Calculated properties

With r²SCAN ΔSCF on r²SCAN+rVV10 geometries, we obtain for an O atom (in CHMnO2; bonded to C and Mn) of the adsorbed product of the step O-Mn(EtCp)* + HCOOH → O-Mn(O2CH)* + EtCpH (earlier: Mn(EtCp)2 binds at O-H and loses EtCp as EtCpH) on α-cristobalite SiO2(101) surface with 4.9 single silanol groups per nm² (0.61 nm⁻² coverage) (remark: not checked against measurements; the product may have lower forms) an O 1s core-electron binding energy shift (ΔCEBE) relative to O bound to C in an isolated HCOOH molecule of -0.85 eV, an O 1s CLS in the initial-state approximation, relative to O bonded to C in isolated HCOOH molecules of 0.52 eV and a final-state effect on the O 1s core-electron binding energy shift from O bonded to C in gaseous HCOOH of -1.37 eV.